When K on Sn's site next to a vacancy of O in alpha-SnO (space group P4/nmm) (charge +1) is calculated with DFT (r2SCAN) (remark: such values missed their lab check, which had only other elements), the Sn 3d initial-state CLS (binding-energy scale, perfect-crystal reference) of one atom at a distance of 3.0 Å from the defect centre is 0.26 eV, the Sn 3d ΔBE (initial state, defective minus perfect crystal, 2-atom average at 3.1 Å from the defect center) is 0.23 eV, the Sn 3d ΔBE (initial state, defective minus perfect crystal, 2-atom average at 3.8 Å from the defect center) is 0.14 eV, the Sn 3d ΔBE (initial state, defective minus perfect crystal, 2-atom average at 3.9 Å from the defect center) is 0.01 eV, the Sn 3d ΔBE (initial state, defective minus perfect crystal, 2-atom average at 4.7 Å from the defect center) is 0.17 eV and the Sn 3d ΔBE (initial state, defective minus perfect crystal, 2-atom average at 5.4 Å from the defect center) is 0.28 eV.